Calculated properties

r2SCAN meta-GGA predicts that La6RuGe2 [P-62m] has a plasma frequency of 1.92 eV, a rms Fermi velocity of 2.30 ×10⁵ m/s, a resistivity times mean free path of 33.1 ×10⁻¹⁶ Ω m², a lowest plasma frequency of 1.87 eV, a highest plasma frequency of 2.00 eV and a resistivity times mean free path along best axis of 31.4 ×10⁻¹⁶ Ω m².
r2SCAN+rVV10 gives Ca3ZnP [Pnma] an electron density of states mass of 3.3 m_e, an effective density of conduction states at 300 K of 1.5e+20 per cm³, a distance to the next conduction band of its spin of 0.00 eV, a hole mass of 2.0 m_e, a hole density of states mass of 4.1 m_e and an effective density of valence states at 300 K of 2.1e+20 per cm³.